Simulation summary

Compound  Symmetry  Functional  Atomic volume [Å^3/atom]
trigonal LuCuZn2O4 (lutetium copper zinc oxide)  P-3m1  r²SCAN  13.0
monoclinic Mg7Ge9O24  P2  r²SCAN  11.2
trigonal Sc2HgB3 (scandium mercury boride)  P-3m1  r2SCAN+rVV10  12.8
rhombohedral Zr2PTe2  R-3m  r2SCAN+rVV10  25.2
monoclinic Ru3Ga intermetallic  C2  r²SCAN  13.7
trigonal CsTa(PO4)2  P-3  r2SCAN+rVV10  16.1
Li2Mo3S4  P1  r2SCANh  16.4
monoclinic NaAgGa2O4 (sodium silver gallium oxide)  P21  HSE06  13.5